formula	system	functional	remark	O 1s binding energy shift without final-state effects, relative to the O average in the defect-free film [eV]	defect-induced initial-state shift in the O 1s binding energy of the same atom [eV]
InGaZnO4 in the amorphous phase	O atom (bonded to 2 In and 1 Ga; 3.69 Å from the defect) at an O vacancy holding one H (charge -1; as H on metal; the missing O was bonded to 2 In, 1 Ga and 1 Zn; nearest metals In at 1.6 Å, In at 2.0 Å, Zn at 2.2 Å, Ga at 3.3 Å and Ga at 3.4 Å)	r2SCAN meta-GGA	not checked against measurements; a learned potential made the glass; metals trap two of the electrons, and in HSE06 such forms are almost never as stable as charge +1; without the cell's charged background, about 0.2 eV higher per unit of positive charge; with the core hole its sign may differ	-0.17	-0.24